## rutile-type ZrO2 in P42/mnm, tetragonal, fluorine dopant on an oxygen site (F_O), 1 in 16
r²SCAN results
calculated max. energy gap near EF: 4.246 eV
calculated energy gap between occupied and unoccupied states: 0.000 eV
measured: ZrO2 (phase not stated): band gap 5.8 eV (gate oxide)